Simulation summary

| crystal | symmetry | case | theory | remark | energy by which it is favoured over off-centre substitutional C on the Cu site (bulk reservoir for any replaced atom) [eV] |
|---|---|---|---|---|---|
| Cu | Fm-3m, No. 225 | C interstitial defect, supercell, N<sub>sites</sub> = 108 | DFT (r2SCAN) | not checked against measurements | 0.98 |